[harmonic transition-state theory on rev-vdW-DF2] breakup of surface-bound Ru(CH2CHCHCH2)(CO)3 into adsorbed Ru(CH2CHCHCH2)(CO)2 and CO fragments on the (0001) face of ruthenium already carrying 7.5 NH per square nanometer, cell cross-section 1.59 nm^2 (remark: this method missed its lab check on clean surfaces' barriers; the layer has a lower arrangement that the search missed; may be too fast, as any rise to the separated fragments isn't counted): log10(reaction probability per collision from the gas) at 300 °C, site blocking by the layer ignored = 0.0
[PBEsol ΔSCF on r2SCAN geometries] cuprite (Cu2O), magnesium at the copper position adjacent to magnesium at the copper position, charge +2, atom: Mg with 4 O at 1.94 to 2.12 Å, part of the defect (remark: such values missed their lab check, which had only other elements; the frozen core may make Mg's shifts 10 to 20% too large): ΔE_B(Mg 2p) relative to Mg_Cu (q = +1) = 0.48 eV
[DD-PBE0 on HSE06 geometries] wurtzite GaN in P63mc, Fe on Ga's site next to In on Ga's site, charge 0, spin 5/2, about Cs symmetry, nucleus: Ga with 4 N at 1.94 to 1.95 Å, 3.17 Å from the atom with the most spin, mean of 2 alike: ⁶⁹Ga quadrupole coupling constant = -2.15 MHz, spin-up minus spin-down electron count in the atom's Voronoi cell = 0.009 electrons
[HSE06] an O vacancy with added NH near the interface of amorphous HfO2 on amorphous InGa3Zn2O8, 0.7 Å into the amorphous InGa3Zn2O8 from interface 1 (remark: one site in one model; one charge is only metastable; the glass itself may hold the carrier; the passivant doesn't stay bonded at the defect; includes a wider rearrangement of the stack; this method missed its lab check): +5/+4 CTL referenced to the VBM of amorphous InGa3Zn2O8 = 3.15 eV